- Si dangling bond with three O back bonds near the interface of SiO2 on 4H-SiC{0001} polar faces, 4.6 Å into the amorphous SiO2 from interface 1, the Si face, (0001), of 4H-SiC against SiO2, total charge 0, reaction: Si-H + HF → Si-F + H2: r2SCAN+rVV10 (remark: one path at one site in one model; not checked against measurements) energy of the initial state relative to the neutral passivated site alone and HF in the gas -0.46 eV, energy of the transition state relative to the neutral passivated site alone and HF in the gas 1.12 eV, energy of the final state relative to the neutral passivated site alone and HF in the gas -1.56 eV, reaction energy from separated reactants to separated products -1.50 eV
- dangling bond of N3≡Si• type near the Si3N4 interface with both polar faces of Al0.25Ga0.75N, 5.1 Å into the amorphous Si3N4 from interface 2, the N face, (000-1), of Al0.25Ga0.75N against Si3N4, total charge 0, reaction: Si-H + HF → Si-F + H2: HSE06 (remark: one path at one site in one model; not checked against measurements) energy of the initial state relative to the neutral passivated site alone and HF in the gas 0.24 eV, energy of the transition state relative to the neutral passivated site alone and HF in the gas 1.97 eV, energy of the final state relative to the neutral passivated site alone and HF in the gas 1.22 eV, reaction energy from separated reactants to separated products -1.08 eV
- a Ga dangling bond (backed by two As and one O) near the interface of Al2O3 on Ga-terminated GaAs(001), 0.8 Å into the GaAs from interface 1, the upper cation-terminated (001) face of GaAs against Al2O3, total charge 0, reaction: Ga-H + HF → Ga-F + H2: r2SCAN+rVV10 (remark: one path at one site in one model; the start is hardly a minimum; not checked against measurements) energy of the initial state relative to the neutral passivated site alone and HF in the gas 0.62 eV
- a Si dangling bond (backed by two Si and one O) near the interface of SiO2 on Si(001), 1.2 Å into the Si from interface 1, total charge 0, reaction: Si-H + HF → Si-F + H2: r2SCAN+rVV10 (remark: one path at one site in one model; the reactants have a lower arrangement; not checked against measurements) energy of the initial state relative to the neutral passivated site alone and HF in the gas -0.20 eV
- Si dangling bond with mixed Ge/O/Si backbonding near the interface of a HfO2/SiO2 stack on Si0.75Ge0.25(001) pseudomorphic to Si, 0.6 Å into the Si0.75Ge0.25 from interface 1, the upper (001) face of Si0.75Ge0.25 against SiO2, total charge 0, reaction: Si-H + HF → Si-F + H2: r2SCAN (remark: one path at one site in one model; not checked against measurements) energy of the initial state relative to the neutral passivated site alone and HF in the gas 0.45 eV, energy of the transition state relative to the neutral passivated site alone and HF in the gas 1.20 eV, energy of the final state relative to the neutral passivated site alone and HF in the gas -1.16 eV, reaction energy from separated reactants to separated products -1.25 eV
- Si2N2O on Si(001), Si dangling bond (backed by three Si, a centre of the Pb family) near the interface, 0.8 Å into the Si from interface 1, total charge 0, reaction: Si-H + HF → Si-F + H2: HISS (remark: one path at one site in one model; an end point may not be fully relaxed; the path dips below its start; not checked against measurements) energy of the initial state relative to the neutral passivated site alone and HF in the gas 0.75 eV
- dangling bond of N3≡Ga• type near the SiO2 interface with both polar faces of GaN, 0.7 Å into the GaN from interface 1, the Ga face, (0001), of GaN against SiO2, total charge 0, reaction: Ga-H + HF → Ga-F + H2: RPBE (remark: one path at one site in one model; the H2 is bound to the site; an end point may not be fully relaxed; not checked against measurements) energy of the initial state relative to the neutral passivated site alone and HF in the gas 0.26 eV, reaction energy from separated reactants to separated products -0.36 eV
- dangling bond of N3≡Si• type near the Si3N4 interface with both polar faces of GaN, 1.0 Å into the amorphous Si3N4 from interface 2, the N face, (000-1), of GaN against Si3N4, total charge 0, reaction: Si-H + HF → Si-F + H2: HSE06 (remark: one path at one site in one model; not checked against measurements) energy of the initial state relative to the neutral passivated site alone and HF in the gas -0.32 eV, energy of the transition state relative to the neutral passivated site alone and HF in the gas 1.72 eV, energy of the final state relative to the neutral passivated site alone and HF in the gas -0.08 eV, reaction energy from separated reactants to separated products -1.24 eV
- •Ge≡Ge3 defect near the GeO2/Ge(001) interface, 0.9 Å into the Ge from interface 1, total charge 0, reaction: Ge-H + HF → Ge-F + H2: RPBE (remark: one path at one site in one model; not checked against measurements) energy of the initial state relative to the neutral passivated site alone and HF in the gas 0.32 eV, energy of the transition state relative to the neutral passivated site alone and HF in the gas 1.89 eV, energy of the final state relative to the neutral passivated site alone and HF in the gas 0.53 eV, reaction energy from separated reactants to separated products 0.18 eV
- Si dangling bond bonded to two Si atoms and one O atom near the SiO2/strained Si0.75Ge0.25(001) interface, Si0.75Ge0.25 at the in-plane lattice constant of Si, 0.7 Å into the Si0.75Ge0.25 from interface 2, total charge 0, reaction: Si-H + HF → Si-F + H2: r2SCAN+rVV10 (remark: one path at one site in one model; an end point may not be fully relaxed; not checked against measurements) energy of the initial state relative to the neutral passivated site alone and HF in the gas -0.17 eV, energy of the transition state relative to the neutral passivated site alone and HF in the gas 1.06 eV, reaction energy from separated reactants to separated products -1.20 eV
- near-interface Ga dangling bond backed by three N, Al2O3 on Al0.25Ga0.75N(0001), 0.9 Å into the Al0.25Ga0.75N from interface 1, the Ga face, (0001), of Al0.25Ga0.75N against Al2O3, total charge 0, reaction: Ga-H + HF → Ga-F + H2: r2SCAN+rVV10 (remark: one path at one site in one model; an end point may not be fully relaxed; not checked against measurements) energy of the initial state relative to the neutral passivated site alone and HF in the gas 0.21 eV, energy of the transition state relative to the neutral passivated site alone and HF in the gas 0.46 eV, reaction energy from separated reactants to separated products -1.12 eV
- interface between Si4O5N2 and Si(001), Si dangling bond (backed by three Si, a centre of the Pb family) near the interface, 0.9 Å into the Si from interface 1, total charge 0, reaction: Si-H + HF → Si-F + H2: HSE06 (remark: one path at one site in one model; the reactants have a lower arrangement; not checked against measurements) energy of the initial state relative to the neutral passivated site alone and HF in the gas 0.75 eV